At the ωB97M-V//r2SCAN+rVV10 level, the reaction S-H* + Si2Cl6 → S-Si(SiCl3)Cl2* + HCl (first ligand exchange; SiCl3 = trichlorosilyl) on zinc-blende ZnS(110) bearing a full H$_{2}$S layer (one per top Zn) that is one-third dissociated to SH and H (1.22 nm² simulation cell) (remark: not checked against measurements; the reference surface relaxed to a lower form) shows an E$_{ads}$ before reaction (negative = bound) of -0.60 eV, a reaction energy from separated reactants to separated products of -0.28 eV, a reaction energy for the lowest-energy site found, between separated reactants and separated products of -0.42 eV, an energy of the adsorbed products relative to the separated reactants, before desorption of -0.59 eV and a desorption energy of the gaseous product of 0.31 eV.
According to rev-vdW-DF2//r2SCAN+rVV10, the reaction H(g) + SiH3* → SiH2* + H2(g) (abstraction by a radical) at a surface C atom on otherwise H-covered diamond(110) (a neighbouring C bears H, 1.07 nm² cell) (remark: not checked against measurements) has an E$_{ads}$ before reaction (negative = bound) of -0.06 eV, a reaction energy from separated reactants to separated products of -1.01 eV, an energy of the adsorbed products relative to the separated reactants, before desorption of -1.07 eV and a desorption energy of the gaseous product of 0.06 eV.
At the HSE06-D3(BJ)//r2SCAN+rVV10 level, the reaction Ga(C2H5)3(g) → Ga(C2H5)2* + C2H5* (dissociative adsorption; Ga(C2H5)2 goes to the As atom and C2H5 to the Ga atom) at two top atoms that face each other across a trough (bare Ga and bare As) on clean (110) surface of GaAs (1.35 nm² simulation cell) (remark: not checked against measurements) shows an E$_{ads}$ before reaction (negative = bound) of -1.53 eV and a reaction energy from separated reactants to product of -1.70 eV.
At the r2SCAN+rVV10 level, the ligand transfer F* + CH3COOH → CH3COO* + HF, which hands CH3COO to a top Si atom (originally bonded to 3 O and 1 F) on low-cristobalite SiO$_{2}$(101) with 4.9 F per nm² (in-plane supercell area: 1.63 nm2) (remark: not checked against measurements) shows an E$_{ads}$ before reaction (negative = bound) of -0.54 eV, a reaction energy from the separated reactants to the separated products of 0.50 eV, a ΔE from separated reactants to adsorbed products, prior to desorption of -0.07 eV and a product desorption energy of 0.57 eV.
At the rev-vdW-DF2//r2SCAN+rVV10 level, the reaction As(CH3)3(g) → As(CH3)2* + CH3* (dissociative adsorption; As(CH3)2 goes to the P atom and CH3 to the Ga atom) at two bonded surface atoms (bare Ga and bare P) on pristine GaP(110) (computational cell spanning 1.25 nm^2) (remark: not checked against measurements) shows an adsorption energy E$_{ads}$ of the reactant (negative = exothermic) of -1.09 eV and a reaction energy ΔE (separated reactants → product) of -1.12 eV.
According to rev-vdW-DF2//r2SCAN+rVV10, the reaction Zr(NMe2)4 → Zr(NMe2)3* + NMe2* (dissociative adsorption) on bare monoclinic ZrO$_{2}$($\bar{1}$11) (computational cell spanning 1.33 nm^2) (remark: not checked against measurements) has an adsorption energy E$_{ads}$ of the reactant (negative = exothermic) of -3.17 eV and a ΔE from the isolated reactants to the product at the lowest-energy site found of -3.50 eV.
According to HSE06-D3(BJ)//r2SCAN+rVV10, the ligand transfer F* + HBr → Br* + HF, which hands Br to a top Zr atom (originally bonded to 6 F) on (100) crystal plane of beta-phase ZrF$_{4}$, as a surface (in-plane supercell area: 1.54 nm2) (remark: not checked against measurements) has an E$_{ads}$ before reaction (negative = bound) of -0.56 eV, a reaction energy from the separated reactants to the separated products of 0.14 eV, a ΔE from separated reactants to adsorbed products, prior to desorption of -0.24 eV and a product desorption energy of 0.37 eV.
At the HSE06-D3(BJ)//r2SCAN+rVV10 level, the reaction NH2* + H2S → SH* + NH3 (surface group's replacement) on amorphous Si2N2O with 1.7 NH2, 3.4 OH and 3.4 NH per nm² (computational cell spanning 1.18 nm^2) (remark: not checked against measurements; one patch of a glass that a learned potential made) shows an adsorption energy E$_{ads}$ of the reactant (negative = exothermic) of -0.47 eV.
According to HSE06-D3(BJ)//r2SCAN+rVV10 with a CCSD(T) cluster correction, the etch step (*Si)(*SiH)2Si• + CH3Cl(g) → (*Si)(*SiH)2SiCl + CH3(g) (the dangling bond taking Cl from CH3Cl) on (110) surface of silicon with every outermost atom terminated by a single hydrogen atom (lateral cell size: 1.25 nm²) (remark: not checked against measurements) has an adsorption energy E$_{ads}$ before reaction (negative = exothermic) of -0.21 eV, a reaction energy from separated reactants to separated products of -0.55 eV, a reaction energy before product desorption (relative to isolated reactants) of -0.66 eV and a desorption energy of the gas-phase product of 0.11 eV.
At the r2SCAN+rVV10 level, the reaction AsH3(g) → AsH2* + H* (dissociative adsorption; AsH2 goes to the As atom and H to the Si atom) at the two atoms of one dimer (bare Si and bare As) on clean Si(001)-2×1 (2.36 nm² cell) (remark: not checked against measurements; the adsorbed state is at another site) shows an E$_{ads}$ before reaction (negative = bound) of -1.03 eV.
At the RPBE//r2SCAN+rVV10 level, the ligand transfer Cl* + Ga(CH3)3 → CH3* + GaCl(CH3)2, which hands CH3 to a top Ni atom (originally bonded to 5 Cl) on NiCl2(10-14) (1.44 nm² cell) (remark: not checked against measurements) shows an E$_{ads}$ before reaction (negative = bound) of 0.41 eV and a reaction energy from the separated reactants to the separated products, in the surface's lowest form found of 0.74 eV.
According to HSE06-D3(BJ)//r2SCAN+rVV10 with a ωB97M-V cluster correction, the reaction N-SiHCl2* + NH2 → N-SiCl2* + NH3 (hydrogen abstraction by a radical; following N-H* + SiHCl3 → N-SiHCl2* + HCl; the grafted Si is bonded to one NH of the surface) on β-Si$_{3}$N$_{4}$(0001) with respective NH$_{2}$ and NH surface densities of 6.0 and 6.0 nm⁻² (computational cell spanning 1.50 nm^2) (remark: not checked against measurements; no other adsorption site was searched) has an adsorption energy E$_{ads}$ of the reactant (negative = exothermic) of -0.22 eV.
At the RPBE//r2SCAN+rVV10 level, the ligand transfer F* + BCl3 → Cl* + BFCl2, which hands Cl to the added Al atom (originally bonded to 5 F; already with 1 Cl in place of as many F) on alpha-AlF$_{3}$ (01$\bar{1}$2) slab with one surplus AlF$_{3}$ formula unit on the surface (in-plane supercell area: 1.92 nm2) (remark: not checked against measurements) shows an E$_{ads}$ before reaction (negative = bound) of 0.15 eV, a reaction energy from the separated reactants to the separated products of 0.04 eV, a ΔE from separated reactants to adsorbed products, prior to desorption of 0.30 eV and a product desorption energy of -0.26 eV.
At the r2SCAN+rVV10 level, the reaction H2S → SH* + H* (dissociative adsorption) on W(110), with half a layer of O in threefold hollows (2×1) (1.13 nm² cell) (remark: not checked against measurements) shows an E$_{ads}$ before reaction (negative = bound) of -0.77 eV, a reaction energy from separated reactants to product of -2.11 eV and a reaction energy relative to the separated reactants, product at the best site found of -2.19 eV.
At the ωB97M-V//r2SCAN+rVV10 level, the ligand transfer O* + GeF4 → O-GeF3* + F*, which hands F to a top Zn atom (originally bonded to 3 O) on ZnO(10$\bar{1}$0) (wurtzite, P6_3mc, bare surface) (in-plane supercell area: 1.34 nm2) (remark: not checked against measurements) shows an E$_{ads}$ before reaction (negative = bound) of -2.60 eV and a reaction energy relative to the separated reactants of -2.35 eV.
According to r2SCAN+rVV10, the ligand transfer O* + SOBr2 → O-SOBr* + Br*, which hands Br to a top Mo atom (originally bonded to 6 O) on bare α-MoO3(010) (1.29 nm² cell) (remark: not checked against measurements; the slab may be too thin) has an E$_{ads}$ before reaction (negative = bound) of -0.42 eV and a reaction energy relative to the separated reactants of 1.01 eV.
At the HSE06-D3(BJ)//r2SCAN+rVV10 level, the etch step *InF3 + HF(g) → *InF3-F + H (on 1 O) (HF splitting its H-F bond) on fluorinated (111) surface of bixbyite In$_{2}$O$_{3}$ (10.1 F per nm²) (at a site with one In that starts bonded to O at 2.09, O at 2.17, O at 2.29, F at 2.11, F at 2.16 and F at 2.24 Å, 1.78 nm² cell) (remark: not checked against measurements; the surface has many forms, and lower ones may exist) shows an adsorption energy E$_{ads}$ before reaction (negative = exothermic) of -0.78 eV.
According to rev-vdW-DF2//r2SCAN+rVV10, the reaction Ga(C2H5)3(g) → Ga(C2H5)2* + C2H5* (dissociative adsorption; Ga(C2H5)2 goes to the Sb atom and C2H5 to the In atom) at two bonded surface atoms (bare In and bare Sb) on clean (110) surface of InSb (1.80 nm² simulation cell) (remark: not checked against measurements) has an E$_{ads}$ before reaction (negative = bound) of -0.71 eV and a reaction energy from separated reactants to product of -0.86 eV.
According to RPBE//r2SCAN+rVV10, the etch step Cl2(g) → Cl (on its neighbour Ge) + Cl (on the site's own Ge), with the surface's Ge-Ge (the named bond) parted (the first reaction of Cl2 near the Ge-Ge chain bond of (*Ge)(*GeF)GeF2; once the site has reacted with 1 F2) on Ge(110), with one F on each top Ge atom (1.36 nm² cell) (remark: not checked against measurements) has an E$_{ads}$ before reaction (negative = bound) of 0.12 eV and a reaction energy relative to the separated reactants of -0.95 eV.
At the rev-vdW-DF2//r2SCAN+rVV10 level, the reaction OH* + EtOH → OEt* + H2O (surface group's replacement) on OH-functionalized amorphous InGaZnO$_{4}$ (6.9 groups/nm²) (computational cell spanning 1.16 nm^2) (remark: not checked against measurements; one patch of a glass that a learned potential made) shows an adsorption energy E$_{ads}$ of the reactant (negative = exothermic) of -0.92 eV, a reaction energy from separated reactants to separated products of 0.00 eV, a net energy change from isolated reactants to isolated products at the most favorable site examined of -0.12 eV, a reaction energy ΔE$_{r}$ before product desorption, referenced to the separated reactants of -0.66 eV and a desorption energy of the gas-phase product of 0.66 eV.
At the HSE06-D3(BJ)//r2SCAN+rVV10 level, the reaction O-H* + Si(OMe)4 → O-Si(OMe)3* + MeOH (first ligand exchange) on hydroxylated α-Al2O3(0001), with 15.3 bridging OH per nm² (1.37 nm² cell) (remark: not checked against measurements) shows an adsorption energy E$_{ads}$ of the reactant (negative = exothermic) of -0.89 eV, a reaction energy from separated reactants to separated products of -0.61 eV, a net energy change from isolated reactants to isolated products at the most favorable site examined of -0.80 eV, a reaction energy ΔE$_{r}$ before product desorption, referenced to the separated reactants of -1.33 eV and a desorption energy of the gas-phase product of 0.71 eV.
According to RPBE//r2SCAN+rVV10, the reaction H2O → OH* + H* (dissociative adsorption) on bare monoclinic HfO2(-111) (1.31 nm² cell) (remark: not checked against measurements) has an adsorption energy E$_{ads}$ of the reactant (negative = exothermic) of -0.68 eV, a reaction energy ΔE (separated reactants → product) of -0.76 eV and a ΔE from the isolated reactants to the product at the lowest-energy site found of -0.83 eV.
At the HSE06-D3(BJ)//r2SCAN+rVV10 with a ωB97M-V cluster correction level, the etch step (*Ge)2SiCl2 + Cl2(g) → (*Ge)SiCl3 + *GeCl (Cl2 breaking the Si-Ge back bond; once the site has reacted with 1 Cl2) on Si0.5Ge0.5(100)-(2×1), with one Cl on each dimer atom (at the Si that starts bonded to Cl at 2.03, Cl at 2.09, Ge at 2.37 and Ge at 2.43 Å, whose 2.43 Å bond breaks, 1.22 nm² cell) (remark: not checked against measurements; includes the strain of a crowded layer; one random arrangement of the alloy) shows an adsorption energy E$_{ads}$ before reaction (negative = exothermic) of -0.23 eV and a product energy relative to the separated reactants of -2.27 eV.
According to rev-vdW-DF2//r2SCAN+rVV10, the reaction ZnEt2 → ZnEt* + Et* (dissociative adsorption) on bare Cu2O(111) (computational cell spanning 1.24 nm^2) (remark: not checked against measurements; includes a rearrangement of the surface; the reference surface relaxed to a lower form) has an adsorption energy E$_{ads}$ of the reactant (negative = exothermic) of -1.49 eV.